First-principles data

According to transition-state theory on optB88-vdW//r2SCAN+rVV10 (no better than guessing on published processes), the initial uptake of RuO4 with no inhibitor on bare TiN(100) versus amorphous Si3N4 with 4.3 NH2 and 4.3 NH per nm² (precursor at 10 Pa) (remark: r2SCAN+rVV10 missed its lab check on sticking probabilities; first steps on ideal surfaces, not a film's selectivity; one patch of a glass that a learned potential made; the limits are for a further step that takes 1 s or no time; the slab has a lower form; this approach missed its lab check on selectivity; uptake on TiN(100) may be too high) has a lower limit of log10 of the uptake rate on TiN(100) over that on Si3N4 (350 °C) of 6.7 and a upper limit of log10 of the uptake rate on TiN(100) over that on Si3N4 (350 °C) of 8.4.